First-principles data

formula; symmetry; functional; electron mean free path at room temperature [nm]
Na2Au; I4/mcm; phonons alone in PBEsol, at 300 K; 33.3